First-principles data

Crystal, Symmetry, System, Functional, Remark, Result
SrPdRhGe2, I-4m2, -, HSE06, -, electronic density of states near the Fermi level (within about 0.4 eV) 0.478 states/eV per atom
SnGe8C, Cm, "neutral Ge vacancy (site 5 of 8), 30-atom cell, from the pure elements", MACE-MPA-0 (machine-learned potential), "doubtful: the cells may differ in a second way, such as a distortion that only some of them made, so their differences needn't come from the stated change", defect formation enthalpy ΔHf -0.2 eV
Sc2GaAlN4, I-4, -, HISS, -, calculated maximum gap around the Fermi energy 4.574 eV; calculated HOMO-LUMO energy gap ΔEHL 4.574 eV
Fe6Co2N, -, "(101) film, about 8 Å thick (on the ordered crystal's own axes), with Ni for the outermost Co", HSE06, -, electronic density of states near the Fermi level (within about 0.2 eV) 0.222 states/eV per atom; spin polarization near EF -1.99 %; highest spin moment of any atom 3.109 μB